First-principles data

Within SevenNet-0+D3(BJ) (machine-learned potential), monoclinic La2HFCl4 (C2/m) (remark: doubtful: it relaxed to a cell whose proportions differ from the given one's by over 8%) is found to have a volume of 22.0 Å³ per atom.
Within HSE06, Ruddlesden-Popper Sr2SnO4 (I4/mmm) is found to have a volume of 14.8 Å³ per atom.
Within r2SCAN+rVV10, orthorhombic ordered MoS1.5Te0.5 (Pmc21) is found to have a volume of 20.0 Å³ per atom.
Al4NP2As (Pmm2) was studied in PBEsol, where its volume equals 17.9 Å³ per atom.
Within MACE-MPA-0 (machine-learned potential), rhombohedral NaLiWO4 (R3) is found to have a volume of 16.7 Å³ per atom.
Within PET-MAD-S 1.6 (machine-learned potential), orthorhombic Hf2NbZr3GeSi2 (Amm2) is found to have a volume of 19.1 Å³ per atom.
Within PBEsol, monoclinic Hf2TiCrC4 (C2/m) is found to have a volume of 10.6 Å³ per atom.
K2V2HF3Cl4 (Fmmm) was studied in PBEsol, where its volume equals 19.2 Å³ per atom.
Within HSE06, tetragonal AgCuAlInTe4 (I-4) is found to have a volume of 30.7 Å³ per atom.
hexagonal CoPd (P-6m2) was studied in PET-OMat-S (machine-learned potential), where its volume equals 13.4 Å³ per atom.
Within r2SCAN, rhombohedral Sr4SnO6 (R-3c) is found to have a volume of 15.6 Å³ per atom.
ScZrIn (P63/mmc) was studied in r2SCAN+D3(BJ)-ATM, where its volume equals 22.3 Å³ per atom.
Within PBEsol, La6AlTe2 (P-62m) is found to have a volume of 30.7 Å³ per atom.
Within PBEsol, La2RuZn4 (P4/nmm) is found to have a volume of 19.2 Å³ per atom.
Within PBEsol, InGaV2O8 (P2) is found to have a volume of 10.3 Å³ per atom.
Within r2SCAN+rVV10, VHf2Se2S4 (C2/m) is found to have a volume of 21.9 Å³ per atom.
rhombohedral ordered Hg0.5Zn0.5O (R-3m) was studied in r2SCAN+D3(BJ), where its volume equals 13.3 Å³ per atom.
Within r2SCAN, Y3Zn2Al3 (Cmcm) is found to have a volume of 21.5 Å³ per atom.
monoclinic ordered In0.75Ga0.25Te0.5S0.5 (Pm) was studied in r2SCAN+D3(BJ), where its volume equals 29.7 Å³ per atom.
Within PET-OMat-S (machine-learned potential), monoclinic Ti2WCu4Al (P21/m) is found to have a volume of 14.1 Å³ per atom.
orthorhombic WTi2Al3 (Amm2) was studied in r2SCAN, where its volume equals 15.6 Å³ per atom.
monoclinic Pb2GeTe3 (C2/m) was studied in PET-OMAD-S (machine-learned potential), where its volume equals 30.9 Å³ per atom.
cubic ordered Hf0.25Zr0.75CoNiIn (P-43m) was studied in r2SCAN, where its volume equals 15.6 Å³ per atom.
orthorhombic Ca2MgNi2 (Immm) was studied in PBEsol, where its volume equals 20.3 Å³ per atom.
Within BLYP, orthorhombic La2Ir2Ni (Immm) is found to have a volume of 22.4 Å³ per atom.
Within PBEsol, rhombohedral SrNiO3 (R-3m) is found to have a volume of 10.8 Å³ per atom.
orthorhombic ordered Sc1.5In0.5ZnN (Amm2) was studied in r2SCAN, where its volume equals 15.7 Å³ per atom.
Within SOGGA, La5TlSeS3 (Cm) is found to have a volume of 26.5 Å³ per atom.
Within PET-OMat-S (machine-learned potential), orthorhombic Zr7NbNi (Fmm2) (remark: doubtful: it relaxed to a cell whose proportions differ from the given one's by over 8%) is found to have a volume of 20.8 Å³ per atom.
rhombohedral BaRh2Sb (R-3m) was studied in PBEsol, where its volume equals 23.9 Å³ per atom.
monoclinic ordered Ru2PdNiSi2.5Ge1.5 (Cm) was studied in HSE06, where its volume equals 13.8 Å³ per atom.
orthorhombic Cd2HgTe3 (Cmc21) was studied in HSE06, where its volume equals 35.4 Å³ per atom.